formula  symmetry  case  method  result
B3 C2 Nb4  Cmcm  r2SCAN-optimized geometry with lattice parameters c < a < b  LAK  areal ballistic conductance for transport normal to the (111) plane 0.416 ×10¹⁵ S/m²
Li2Sb  P-62c  r2SCAN structure  LAK  areal ballistic conductance for transport normal to the (0001) plane 0.236 ×10¹⁵ S/m²; areal ballistic conductance for transport normal to the (101̄0) plane 0.0338 ×10¹⁵ S/m²; areal ballistic conductance for transport normal to the (112̄0) plane 0.0347 ×10¹⁵ S/m²; areal ballistic conductance for transport normal to the (101̄1) plane 0.175 ×10¹⁵ S/m²
Au3In  Pmmn  r2SCAN structure, axes a < c < b  LAK  areal ballistic conductance for transport normal to the (001) plane 0.736 ×10¹⁵ S/m²; areal ballistic conductance for transport normal to the (100) plane 0.831 ×10¹⁵ S/m²; areal ballistic conductance for transport normal to the (010) plane 0.817 ×10¹⁵ S/m²; areal ballistic conductance for transport normal to the (110) plane 0.842 ×10¹⁵ S/m²; areal ballistic conductance for transport normal to the (101) plane 0.812 ×10¹⁵ S/m²; areal ballistic conductance for transport normal to the (011) plane 0.783 ×10¹⁵ S/m²
Ag1 Si1 Y1  P6̄2m  after r2SCAN structural relaxation  r2SCAN + SOC  areal ballistic conductance for transport normal to the (0001) plane 0.101 ×10¹⁵ S/m²; areal ballistic conductance for transport normal to the (101̄0) plane 0.0563 ×10¹⁵ S/m²; areal ballistic conductance for transport normal to the (112̄0) plane 0.0555 ×10¹⁵ S/m²; areal ballistic conductance for transport normal to the (101̄1) plane 0.0917 ×10¹⁵ S/m²